Pb₂ZrTiO₆ (Pmm2, #25), Ta-on-Zr substitution (Ta_Zr), 1 in 4
functional: AM05
remark: doubtful
net spin moment of the cell: 0.082 μB
largest spin moment on one atom: 0.018 μB

CaMg₁₄Mn (Amm2, #38)
functional: DFT-PBEsol
density of states within about 0.4 eV of the Fermi level: 0.522 states/eV per atom
spin polarisation near the Fermi level: -17.22 %
largest spin moment on one atom: 3.715 μB